Simulation summary

Compound	System	Method	Remark	Log10 of the net rate per site in s⁻¹, ignoring competing reactions (250 °C)	Log10 of the net rate per site in s⁻¹, ignoring competing reactions (400 °C)	Log10 of the net rate per site in s⁻¹, ignoring competing reactions (550 °C)
OH-terminated amorphous SiO₂ (4.1 OH nm⁻²)	reaction O-H* + MoO2Cl2 → O-MoO2Cl* + HCl at a full inhibitor layer of CF3COOH (bound by CF3COOH + OH* → C2O2F3* + H2O; 3.4 per nm²), 1.45 nm² slab cell, gas phase at 10 Pa	transition-state theory on ωB97M-V//r²SCAN+rVV10	not checked against measurements; one patch of a glass that a learned potential made; the slab has a lower form; with estimated vibrations	-10.1	-8.1	-6.7